{"compound": "hydroxylated α-cristobalite SiO₂(101) with 4.9 single silanols per nm²", "system": "reaction O-MoOCl3* + H2O + H2O → O-MoOCl2(OH)* + HCl + H2O (co-reactant's ligand exchange; following O-H* + MoOCl4 → O-MoOCl3* + HCl; the grafted Mo is bonded to one O of the surface), lateral cell area of 1.63 nm²", "method": "rev-vdW-DF2//r2SCAN+rVV10", "remark": "r2SCAN+rVV10 missed its lab check on barriers; a lower path may exist; no saddle was found", "barrier height referenced to the adsorbed state [eV]": 1.64}